DFT results

compound; space group; system; method; remark; result
HfZrO; Cmmm; -; PBEsol; -; "near-Fermi-level density of states (DOS, window half-width ≈ 0.4 eV) 0.508 states/eV per atom; Zr₂O–Hf₂O mixing energy (P42/mnm endmembers as reference) 0.465 meV/atom"
Zr₂InAl; I-4m2; zirconium-site vanadium (site 1 of 2), substituted fraction x = 1/18; PBEsol; -; near-Fermi-level density of states (DOS, window half-width ≈ 0.4 eV) 0.645 states/eV per atom
AuCu2SiS4; I-42m; neutral Si-on-S antisite, 32-atom cell; r2SCAN; -; near-Fermi-level density of states (DOS, window half-width ≈ 0.4 eV) 0.410 states/eV per atom
Rh₂CuAl; Fm-3m; copper-site zinc, substituted fraction x = 1/8; r2SCAN; -; near-Fermi-level density of states (DOS, window half-width ≈ 0.4 eV) 0.785 states/eV per atom
Zr₃Pt₅; P4/mmm; zirconium-site titanium (14-fold site), substituted fraction x = 1/12; r²SCAN+SOC; -; near-Fermi-level density of states (DOS, window half-width ≈ 0.4 eV) 0.461 states/eV per atom
CaPd₄Ga₆; P-6m2; -; LDA (VWN); -; near-Fermi-level density of states (DOS, window half-width ≈ 0.4 eV) 0.363 states/eV per atom
Fe₄Co₃NiB₄; Amm2; neutral vacant cobalt site (next to 4 B, 4 Co, 4 Fe and 3 Ni), cell size N_atoms = 36; PBEsol; -; "near-Fermi-level density of states (DOS, window half-width ≈ 0.4 eV) 0.914 states/eV per atom; spin polarisation near the Fermi level -26.94 %; total spin moment m_s of the cell 26.65 μB; largest on-site spin moment 1.752 μB"
Ti₅O₂; C2/c; -; HSE06; -; near-Fermi-level density of states (DOS, window half-width ≈ 0.4 eV) 0.371 states/eV per atom
PdPt2Sb2; R-3m; Ga substituting for Sb, 1 in 14; HSE06; -; near-Fermi-level density of states (DOS, window half-width ≈ 0.4 eV) 0.307 states/eV per atom
NbSi₄C₅; P3m1; neutral lithium interstitial, cell size N_atoms = 70; optB88-vdW; -; near-Fermi-level density of states (DOS, window half-width ≈ 0.4 eV) 0.205 states/eV per atom
L12 AuCu₃; Pm-3m; gold-site scandium, substituted fraction x = 1/8; PBEsol; -; near-Fermi-level density of states (DOS, window half-width ≈ 0.4 eV) 0.314 states/eV per atom
Hf2PdSi2; Immm; Al substituting for Si, 1 in 16; PBEsol; -; near-Fermi-level density of states (DOS, window half-width ≈ 0.4 eV) 0.546 states/eV per atom
Ti₄Ni₇AgAl₄; P-43m; -; HSE06; -; near-Fermi-level density of states (DOS, window half-width ≈ 0.4 eV) 0.530 states/eV per atom
TiCo₂Ni₃Al₄; P4mm; -; BLYP; -; near-Fermi-level density of states (DOS, window half-width ≈ 0.4 eV) 0.705 states/eV per atom
Au7Ag2; P-31m; neutral Au vacancy (next to 2 Ag and 10 Au), 27-atom cell; r2SCAN; doubtful; near-Fermi-level density of states (DOS, window half-width ≈ 0.4 eV) 0.319 states/eV per atom
V₄Ga₃Si₅; P1; -; PBEsol; -; near-Fermi-level density of states (DOS, window half-width ≈ 0.4 eV) 0.513 states/eV per atom
BaCa2Mg; P4/mmm; In substituting for Mg, 1 in 8; r2SCAN; -; near-Fermi-level density of states (DOS, window half-width ≈ 0.4 eV) 1.109 states/eV per atom
Ba₄Zn₄N; I4/mmm; barium-site rubidium, substituted fraction x = 1/16; HSE03; -; near-Fermi-level density of states (DOS, window half-width ≈ 0.4 eV) 0.655 states/eV per atom
Sc₄BiSb₂; I-42d; neutral vacant antimony site, cell size N_atoms = 28; HSE06; -; near-Fermi-level density of states (DOS, window half-width ≈ 0.4 eV) 0.914 states/eV per atom
RuCu₄Al₁₀; I4/mmm; -; BEEF-vdW; -; near-Fermi-level density of states (DOS, window half-width ≈ 0.4 eV) 0.367 states/eV per atom
Zr₈Ir₃Rh₃Co₂; Cm; -; r²SCAN+rVV10; -; "near-Fermi-level density of states (DOS, window half-width ≈ 0.4 eV) 0.611 states/eV per atom; Zr₄Rh₃Co–Zr₄Ir₃Co mixing energy (Pm endmembers as reference) -10.07 meV/atom"
NbMoSi₂C₄; P3m1; molybdenum-site indium, substituted fraction x = 1/4; MS-PBEl; doubtful: the average over energy may be far from the value at the Fermi level itself, and can even change the other way; near-Fermi-level density of states (DOS, window half-width ≈ 0.4 eV) 0.405 states/eV per atom
CoNiAl; I4₁md; aluminum-site germanium (next to 2 Al, 6 Co and 4 Ni), Ge doping level: 25%; optB88-vdW; -; "near-Fermi-level density of states (DOS, window half-width ≈ 0.4 eV) 1.162 states/eV per atom; spin polarisation near the Fermi level -38.16 %; total spin moment m_s of the cell 3.723 μB; largest on-site spin moment 1.012 μB"
ZrNbV4; F-43m; Ta substituting for V, 1 in 16; r2SCAN; -; near-Fermi-level density of states (DOS, window half-width ≈ 0.4 eV) 1.540 states/eV per atom